First-principles data

Si3N4 on the polar faces of Al0.25Ga0.75N, N atom (bonded to 3 Si at 1.61 to 1.72 Å; 3.4 Å from the defect's centre; 5.6 Å into the amorphous Si3N4 from the interface at the N face (000-1) of Al0.25Ga0.75N) at an N vacancy (charge -1; 3.4 Å into the amorphous Si3N4 from the interface at the metal face (0001) of Al0.25Ga0.75N) in a stack
functional: HSE06 hybrid DFT
remark: one small model of the interface
nitrogen partial atomic charge (IAO scheme, ground state): -1.16 e

GaN(1-100) with an overlayer of Si3N4, N atom (bonded to 3 Si at 1.76 to 1.80 Å; 1.8 Å into the amorphous Si3N4 from the interface) in a stack
functional: HSE06 hybrid DFT
remark: one small model of the interface
nitrogen partial atomic charge (IAO scheme, ground state): -1.11 e

Si3N4 on Si(001), N atom (bonded to 3 Si at 1.74 to 1.76 Å; 5.9 Å from the defect's centre; 0.8 Å into the amorphous Si3N4 from the interface) at a Si vacancy with added 2 H (charge -1; spin moment 1 μB; 4.3 Å into the Si from the interface) in a stack
functional: HSE06 hybrid DFT
remark: one small model of the interface
nitrogen partial atomic charge (IAO scheme, ground state): -1.12 e